First-principles data

## Ba3Sr3B2P2O6 in P-6m2
PBEsol+D3(BJ) results
remark: doubtful: it includes the strain energy of another functional's geometry
energy of mixing from Sr3BPO3 and Ba3BPO3 in the P63/mmc structure: 16.86 meV/atom

## LaLuP2 in P4/mmm
PBEsol results
formation energy: -1.5 eV/atom

## Rb2ICl in Amm2
HSE06 results
volume: 44 Å³/atom

## Ba3Bi2O5Se in P4/mmm
HSE06 results
theoretical band gap: 0.7 eV

## GaAl2PSb2 in P3m1
MVS results
electron effective mass: 0.14 m_e

## Pt3GeSi2 in Cm
PBEsol results
remark: doubtful: it relaxed to a cell whose proportions differ from the given one's by over 8%
resistivity times mean free path, ρλ (mean over directions): 10.84 10⁻¹⁶ Ω m²
resistivity times mean free path, ρλ (in the basal plane): 9.434 10⁻¹⁶ Ω m²
resistivity times mean free path, ρλ (along c): 15.45 10⁻¹⁶ Ω m²
Poisson's ratio (Hill average): 0.417
longitudinal speed of sound in a polycrystal: 3.740 km/s
transverse speed of sound in a polycrystal: 1.409 km/s

## LiCu2PSe4 in I-42m
WC results
formation energy: -0.4 eV/atom

## Na2InBiCl6 in R3
PBEsol results
elastic constant C13: 14.41 GPa
elastic constant C33: 22.83 GPa
elastic constant C44: 7.58 GPa
Poisson's ratio (Hill average): 0.359
longitudinal speed of sound in a polycrystal: 2.777 km/s
transverse speed of sound in a polycrystal: 1.300 km/s